Compound, Symmetry, System, Functional, Remark, Result
(1 1 0) V3W surface, Fm-3m, d_slab = 6.4 Å, r²SCAN, -, mean nearest-neighbour (NN) spacing 2.570 Å; z_max − z_min of the slab's atomic positions 4.202 Å; minimum distance between any two atoms 2.557 Å
CoPd, R-3m, "(0001) surface, 8.4 Å film", LDA, -, workfunction 5.3 eV
VW3Cr4, P4/mmm, "(110) surface, 8.4 Å film", HSEsol, doubtful: it includes the strain energy of another functional's geometry, surface energy γ 3.9 J/m2
Cd5ZnS3Te3, Cm, "neutral S_Te (site 3 of 3), vs. pure elements, 36 atoms/cell", PET-OMat-S+D3(BJ) (machine-learned potential), -, E_form -0.6 eV
(1 1 0) La4Ir2Rh surface, C2/m, d_slab = 12.2 Å, HSE12s, -, theoretical band-gap energy 0.0 eV
(11-20) ZnReF6 surface, R-3, d_slab = 12.9 Å, r²SCAN, -, conduction band minimum below the vacuum level 4.8 eV
ZrSnSe4, Pmn21, "sheet, 2 layers", optB88-vdW, -, workfunction 6.1 eV
(10-10) TiRuP surface, P-62m, d_slab = 21.5 Å, r²SCAN+SOC, -, workfunction 3.9 eV